DFT results

Within PET-MAD-S 1.6 (machine-learned potential), a (010)-oriented MoW2N3 surface in Cm (film thickness 8.6 Å) is found to have a surface energy σ of 2.0 J/m².

Within MACE-MPA-0 (machine-learned potential), Na3LiSb2Nb2O12 in R3 is found to have an isotropic shear modulus μ (Hill approximation) of 77.20 GPa, an E_Hill of 192.5 GPa, an elastic constant C11 of 242.7 GPa, an elastic constant C12 of 63.25 GPa, an elastic constant C13 of 77.95 GPa and an elastic constant C33 of 216.0 GPa.

Within r2SCAN, neutral molybdenum on the hafnium site in C15 Mo2Hf (24 atoms per supercell) is found to have an average displacement of first-nearest-neighbor atoms away from the defect site of -0.013 Å and a maximum atomic displacement in the host lattice of 0.016 Å.

ordered Mo0.5W0.5O2 in Pc was studied in PET-OMAD-S (machine-learned potential), where its isotropic shear modulus μ (Hill approximation) equals 113.7 GPa, its E_Hill equals 299.6 GPa and its highest phonon frequency at q = 0 for the cell used in the calculation equals 772.1 1/cm.

ThS3 in P21/m was studied in MACE-MPA-0+D3(BJ) (machine-learned potential), where its formation energy from the elements equals -1.7 eV per atom.

Within PBE, Ni16Hf6Ge7 in Fm-3m is found to have a mean density of states in a window of roughly ±0.4 eV centred on E_F of 0.595 states/eV per atom.

Within LDA, titanium at the gallium position (site 3 of 3) in ordered Ga0.5Al0.5As in P3m1 (substitution level 1/9) (remark: doubtful: it includes the strain energy of another functional's geometry) is found to have a ΔE_sub of 0.7 eV.

Within PBEsol, a (010)-oriented WTa surface in P2/m (film thickness 6.8 Å) is found to have a workfunction of 4.8 eV.

Within PBE, niobium at the iridium position in IrTe2 in P-3m1 (16.7% Nb doping) is found to have a mean density of states in a window of roughly ±0.4 eV centred on E_F of 0.462 states/eV per atom.

Mo2W2Nb in Cm was studied in PBE, where its a-axis lattice constant equals 13.16 Å, its unit-cell edge length b equals 4.518 Å, its lattice parameter c equals 2.767 Å, its calculated density equals 13.31 g/cc, its mean nearest-neighbor separation equals 2.736 Å and its ∠(a, c) of the conventional cell equals 98.01 deg.

The (010) surface of NbW in Cmme (4.5 Å film) was studied in PBEsol, where its mean nearest-neighbor separation equals 2.654 Å, its slab thickness between the outermost nuclei equals 2.289 Å and its minimum distance between any two atoms equals 2.537 Å.

Sn4La2NaKO12 in Pmm2 was studied in PBE, where its mean atomic volume equals 14 A^3/atom.

Within rev-vdW-DF2, an atomically thin sheet of Janus SnSSe (2-layer stack) (remark: doubtful) is found to have a CBM depth below vacuum of 5.8 eV.

Lead at the aluminum position (site 2 of 2) in Al2GaInO6 in R3 (substitution level 1/8) was studied in PBEsol, where its a-axis lattice constant equals 5.113 Å, its lattice parameter c equals 13.46 Å, its doped-site bond distance d_avg, averaged over the 6 nearest neighbours equals 2.272 Å and its relative change in volume per atom equals 3.353 %.

Within PBE, B3 AlP is found to have an a-axis lattice constant of 5.506 Å, a calculated density of 2.307 g/cc, a mean nearest-neighbor separation of 2.384 Å and an average distance d_avg from P to the 4 nearest atoms of 2.384 Å. Experimentally, it has a = 5.42 Å (zinc blende) and a density of 2.4 g/cm³ (cubic, 300 K).

Within r²SCAN+D3(BJ)-ATM, scandium at the hafnium position (next to 4 S and 2 Se) in ZrHf3S5Se3 in Cm (substitution level 1/6) is found to have a theoretical max. energy gap near E_F of 0.640 eV and a theoretical E_LUMO − E_HOMO of 0.000 eV.

Within PBE+D3(BJ), As substituting for Se (site 1 of 2) in γ-InSe in R3m (1 in 14) is found to have an a-axis lattice constant of 4.063 Å, a lattice parameter c of 24.45 Å, a doped-site bond distance d_avg, averaged over the 3 nearest neighbours of 2.617 Å and a relative change in volume per atom of -0.519 %.

Within r²SCAN0, Ti2ZrPb3O9 in P4mm is found to have a theoretical max. energy gap near E_F of 4.179 eV and a theoretical E_LUMO − E_HOMO of 4.179 eV.

Within r2SCAN, silver at the zinc position (site 1 of 2) in ordered Mg0.5Zn0.5Te in R3m (substitution level 1/8) is found to have an a-axis lattice constant of 4.434 Å, a lattice parameter c of 44.10 Å, a doped-site bond distance d_avg, averaged over the 4 nearest neighbours of 2.774 Å and a relative change in volume per atom of 0.570 %.

An atomically thin sheet of MgCl2 was studied in SevenNet-0 (machine-learned potential), where its mean 2D Young's modulus equals 22.73 N/m.

Within LDA, the (010) surface of InAl3AsBi3 in Cm (4.4 Å film) is found to have a theoretical minimum direct band gap of 1.487 eV.

An atomically thin sheet of Hg2AsI in R3m (2-layer stack) was studied in r²SCAN+D4 (remark: doubtful), where its workfunction equals 3.6 eV.

SnHfCl8 in P2 was studied in LDA (remark: doubtful), where its direction-averaged hole mass m_h (harmonic mean) equals 2.404 m0.

Within LDA, InAl3Ga4O12 in R3 (remark: doubtful) is found to have a direction-averaged hole mass m_h (harmonic mean) of 2.352 m0.

Within MACE-MPA-0 (machine-learned potential), Sn2Ba2NaK3O8 in P1 is found to have an isotropic shear modulus μ (Hill approximation) of 27.27 GPa, an E_Hill of 68.03 GPa, a highest phonon frequency at q = 0 for the cell used in the calculation of 482.9 1/cm and a formation energy referenced to the C2/m phases of K2BaSnO4 and Na2BaSnO4 of 8.037 meV per atom.

Within PBE, a (001)-oriented HfO2 surface in Pbca (film thickness 15.3 Å) is found to have a CBM depth below vacuum of 3.5 eV. Experimentally, HfO2 (phase not stated) has an electron affinity of 2.7 eV.

NbTaTi2O8 in C2/m was studied in PBE (remark: doubtful), where its mean density of states in a window of roughly ±0.4 eV centred on E_F equals 0.453 states/eV per atom and its spin polarization P close to the Fermi level equals 40.48 %.

Within LDA, a (110)-oriented alpha-InCuSe2 surface (film thickness 6.1 Å) is found to have a CBM depth below vacuum of 4.7 eV. Experiment gives InCuSe2 (chalcopyrite, I-42d) an electron affinity of 4.58 eV (300 K).

Within PW91, boron at the silicon position (site 2 of 2) in SnSi2Ge3 in P3m1 (substitution level 1/8) (remark: doubtful: it includes the strain energy of another functional's geometry) is found to have a ΔE_sub of 0.9 eV.

a (110)-oriented tetragonal BaO2 surface (film thickness 8.0 Å) was studied in r2SCAN (remark: doubtful: the cell, or its vacuum, may be too small for this result), where its CBM depth below vacuum equals 0.5 eV.

Bi substituting for Ge in ilmenite-type MnGeO3 in R-3 (1 in 8) was studied in HSE06, where its theoretical max. energy gap near E_F equals 2.267 eV, its theoretical E_LUMO − E_HOMO equals 0.498 eV, its cell spin magnetic moment equals 1 Bohr magnetons and its maximum site-projected spin moment equals 4.545 Bohr magnetons.

The (001) surface of tetragonal WSi2 in I4/mmm (7.8 Å film) was studied in SevenNet-l3i5 (machine-learned potential), where its surface energy σ equals 1.9 J/m².